Calculated properties

| Compound | Symmetry | System | Functional | Remark | Isotropic ³¹P hyperfine coupling a [MHz] | Axial ³¹P hyperfine coupling b (A∥ = a + 2b) [MHz] |
|---|---|---|---|---|---|---|
| GaP | - | vacancy-vacancy pair (V_P–V_Ga), charge +2, spin 1, about Cs symmetry, nucleus: P with 4 Ga at 2.36 to 2.37 Å, 3.89 Å from the atom with the most spin, mean of 2 alike | HSE06 hybrid DFT | the isotropic part lacks core polarization | 18.0 | 7.72 |
| zinc-blende InP | F-43m | vacancy of In next to a vacancy of P, charge -1, spin 1/2, about C3v symmetry, nucleus: P with 4 In at 2.53 to 2.61 Å, 2.53 Å from the atom with the most spin, mean of 6 alike | DD-PBE0 on HSE06 geometries | this charge is never the stable one; the isotropic part lacks core polarization | 11.0 | 6.13 |